Computed values

| formula | space group | system | functional | remark | substitutional energy [eV] |
|---|---|---|---|---|---|
| scheelite-type O4SiZr | - | gold substituting for zirconium (AuZr), site fraction 1/8 | HSE06 | - | 15.08 |
| KLaTi2O6 (potassium lanthanum titanium oxide) | #123 | nitrogen substituting for oxygen (NO) (site 3 of 3), site fraction 1/24 | SevenNet-l3i5 (machine-learned potential) | - | 4.81 |
| Ga5AlN5As | Cm | C substituting for N (site 3 of 5), 1 in 15 | r²SCAN | doubtful | 1.53 |
| LaSc2O4 (lanthanum scandium oxide) | #141 | indium substituting for scandium (InSc), site fraction 1/8 | r²SCAN | - | 1.85 |
| Hf4PSi | #124 | tantalum substituting for hafnium (TaHf), site fraction 1/16 | r2SCAN+D3(BJ)-ATM+SOC | doubtful: it includes the strain energy of another functional's geometry | 0.54 |
| TaNb2Ru5 intermetallic | #55 | tungsten substituting for tantalum (WTa), site fraction 1/4 | HSE06 | doubtful: it includes the strain energy of another functional's geometry | 1.16 |
| Sc3RuGa3Ge2 (scandium ruthenium gallium germanide) | #157 | titanium substituting for scandium (TiSc), site fraction 1/9 | OFR2 | doubtful: it includes the strain energy of another functional's geometry | 0.88 |
| ordered In0.5Ga0.5Se | #160 | aluminum substituting for gallium (AlGa) (site 1 of 2), site fraction 1/8 | HSE06+D3(BJ) | doubtful: it includes the strain energy of another functional's geometry | -0.27 |
| ordered AlP0.25As0.75 | #121 | germanium substituting for phosphorus (GeP), site fraction 1/5 | PBEsol | - | 2.17 |
| In3GaAl2N6 (indium gallium aluminum nitride) | #5 | cadmium substituting for aluminum (CdAl), site fraction 1/8 | r2SCAN+rVV10 | - | 5.59 |
| Ti3As (titanium arsenide) | #82 | vanadium substituting for titanium (next to 2 As and 10 Ti), site fraction 1/24 | PET-OMat-S (machine-learned potential) | - | 0.41 |
| AgAlSiS4 | I-4 | Zn substituting for Al, 1 in 5 | r²SCAN | - | 2.21 |
| ScZn2 intermetallic | #194 | magnesium substituting for zinc (MgZn) (6-fold site), site fraction 1/24 | optB88-vdW | doubtful: it includes the strain energy of another functional's geometry | 0.57 |
| AlAsGaN | #8 | lead substituting for gallium (PbGa) (next to 3 N), site fraction 1/9 | PET-MAD-S 1.6 (machine-learned potential) | - | 1.81 |
| Ta3Al2C | P4132 | Cl substituting for C, 1 in 4 | N12 | - | 3.41 |
| BaPd3Ga2 intermetallic | #191 | aluminum substituting for gallium (AlGa), site fraction 1/12 | vdW-DF2 | doubtful: it includes the strain energy of another functional's geometry | -0.57 |